First-principles data

bare (100) face of diamond, reconstructed 2×1 with symmetric dimers, C atom (bonded to H, N and C, and to C of the surface) of intact adsorbed pyridine, at a coverage of 0.99/nm² by HSE06 ΔSCF on r²SCAN+rVV10 geometries => core-level C 1s binding energy (from the vacuum level of the adsorbate-free surface, calibrated to one measured line) 291.00 eV, core-level C 1s binding-energy shift (relative to the substrate's own line) 0.00 eV
La2O3(0001) (hexagonal, hydroxylated, 10.0 OH/nm²), C atom (in C5H7O2; bonded to O and 2 C; one of 2 alike) of reacted acetylacetone (enol) (split into C5H7O2 (on La) and H (on O)), at a coverage of 0.83/nm² by HSE06 ΔSCF on r²SCAN+rVV10 geometries (remark: its lab check passed, but had no case like this; one of several forms of this termination; the surface is metastable, as it has a lower form; other products may be lower; a little less sure, as it converged slowly) => core-level C 1s binding energy (from the vacuum level of the adsorbate-free surface, calibrated to one measured line) 291.13 eV
clean (110) surface of tantalum, C atom (bonded to H, 2 C and O) of intact adsorbed iPrOH, at a coverage of 0.81/nm² by PBEsol ΔSCF on r²SCAN+rVV10 geometries (remark: at best metastable, as a reacted form is lower) => core-level C 1s binding energy (from the Fermi level, calibrated to one measured line) 286.60 eV
bare C54-TiSi2(001), C atom (bonded to N and 3 C; C-N 1.49 Å, C-C 1.53 to 1.54 Å) of intact adsorbed W(NtBu)2(NMe2)2, coverage 0.64 per nm² by PBEsol ΔSCF on r²SCAN+rVV10 geometries (remark: its lab check passed, but had no case like this; the thin slab distorts; the surface is metastable, as it has a lower form; partly dissociated, with a bond stretched by over 18%; a bond of the surface opens) => core-level C 1s binding energy (from the Fermi level, calibrated to one measured line) 285.71 eV
clean (111) surface of aluminum, C atom (bonded to 3 H and C; one of 2 alike) of intact adsorbed iPrOH, at a coverage of 0.91/nm² by RPBE ΔSCF on r²SCAN+rVV10 geometries (remark: its lab check passed, but had no case like this; the hole is probably overscreened in this small cell; a charge-transfer final state, so the main line may lie higher) => core-level C 1s binding energy (from the Fermi level, calibrated to one measured line) 286.16 eV
(110) face of silicon whose topmost atoms each carry a single hydrogen atom, C atom (in C5H3F6O2; bonded to H, O and 2 C) of reacted hexafluoroacetylacetone (enol) (turned into C5H3F6O2 (with H from the slab, on Si)), at a coverage of 0.80/nm² by HSE06 ΔSCF on r²SCAN+rVV10 geometries (remark: its lab check passed, but had no case like this; other products may be lower) => core-level C 1s binding energy (from the vacuum level of the adsorbate-free surface, calibrated to one measured line) 292.14 eV
O-covered Mo(110) (0.50 ML, threefold sites, 2×1), C atom (in C12H10Co2O6; bonded to O and Co; one of 5 alike) of reacted dicobalt hexacarbonyl tert-butylacetylene (rearranged), at a coverage of 0.55/nm² by RPBE ΔSCF on r²SCAN+rVV10 geometries (remark: its lab check passed, but had no case like this; other products may be lower) => core-level C 1s binding energy (from the Fermi level, calibrated to one measured line) 286.51 eV
clean (111) surface of rhodium, C atom (in C5H4; bonded to H and 2 C, and to Rh of the surface; one of 4 alike) of the adsorbed product of the step C5H5* → C5H4* + H* (earlier: Cp is adsorbed alone), at a coverage of 1.01/nm² by r²SCAN ΔSCF on r²SCAN+rVV10 geometries (remark: its lab check passed, but had no case like this; the product may have lower forms) => core-level C 1s binding energy (from the Fermi level, calibrated to one measured line) 283.73 eV
bare Ge(100), with buckled dimers (p(2×2)), C atom (in C2H6Al; bonded to 3 H and Al; one of 2 alike) of the adsorbed product of the step AlMe3 → AlMe2* + Me*, coverage 0.78 per nm² by HSE06 ΔSCF on r²SCAN+rVV10 geometries (remark: its lab check passed, but had no case like this; the product may have lower forms) => core-level C 1s binding energy (from the vacuum level of the adsorbate-free surface, calibrated to one measured line) 287.74 eV
adsorbate-free wurtzite-type ZnO(10-10), C atom (in C2H5; bonded to 2 H and C, and to Zn of the surface) of the adsorbed product of the step ZnEt2 → ZnEt* + Et*, at a coverage of 0.75/nm² by PBEsol ΔSCF on r²SCAN+rVV10 geometries (remark: its lab check passed, but had no case like this; the product may have lower forms) => core-level C 1s binding energy (from the vacuum level of the adsorbate-free surface, calibrated to one measured line) 288.35 eV
SiO2(10-10) (α-quartz) hydroxylated with 7.6 vicinal silanols per nm², C atom (bonded to 3 H and Al; C-Al 1.96 Å) of intact adsorbed AlMe2Cl, at a coverage of 0.76/nm² by PBEsol ΔSCF on r²SCAN+rVV10 geometries (remark: its lab check passed, but had no case like this) => core-level C 1s binding energy (from the vacuum level of the adsorbate-free surface, calibrated to one measured line) 289.00 eV
NH2/NH-terminated a-Si3N4 (4.3 NH2 nm⁻², 4.3 NH nm⁻²), C atom (in a molecule with no bond to the surface; bonded to 3 H and N; one of 2 alike) of intact adsorbed SiMe3(NMe2), at a coverage of 0.86/nm² by r²SCAN ΔSCF on r²SCAN+rVV10 geometries (remark: its lab check passed, but had no case like this; one small patch, and a learned potential made the glass; the surface is metastable, as it has a lower form) => core-level C 1s binding energy (from the vacuum level of the adsorbate-free surface, calibrated to one measured line) 290.21 eV
bare Pt(111), C atom (bonded to 3 F and C; C-F 1.33 to 1.35 Å, C-C 1.53 Å) of intact adsorbed hexafluoroacetylacetone (enol), coverage 0.94 per nm² by r²SCAN ΔSCF on r²SCAN+rVV10 geometries (remark: its lab check passed, but had no case like this) => core-level C 1s binding energy (from the Fermi level, calibrated to one measured line) 290.89 eV
hydroxylated monoclinic ZrO2(-111), with 4.5 bridging OH per nm², C atom (in C12H29N3Ta; bonded to N and 3 C) of the adsorbed product of the step O-H* + Ta(NtBu)(NEt2)3 → O-Ta(NtBu)(NEt2)2* + HNEt2, coverage 0.75 per nm² by HSE06 ΔSCF on r²SCAN+rVV10 geometries (remark: its lab check passed, but had no case like this; the product may have lower forms) => core-level C 1s binding energy (from the vacuum level of the adsorbate-free surface, calibrated to one measured line) 290.37 eV
fluorinated (001)-oriented m-HfO2 slab with 7.6 bridge-bonded F atoms per nm², C atom (bonded to 2 H and C, and to Hf of the surface) of intact adsorbed C2H4, at a coverage of 0.95/nm² by PBEsol ΔSCF on r²SCAN+rVV10 geometries (remark: its lab check passed, but had no case like this; one of several forms of this termination; the surface is metastable, as it has a lower form) => core-level C 1s binding energy (from the vacuum level of the adsorbate-free surface, calibrated to one measured line) 290.56 eV
Ru(0001), with a quarter layer of O in hcp hollows (2×2), C atom (in C2H5Zn; bonded to 3 H and C) of reacted ZnEt2 (split into C2H5Zn (on Ru) and C2H5 (on Ru)), coverage 0.57 per nm² by PBEsol ΔSCF on r²SCAN+rVV10 geometries (remark: its lab check passed, but had no case like this; other products may be lower) => core-level C 1s binding energy (from the Fermi level, calibrated to one measured line) 284.00 eV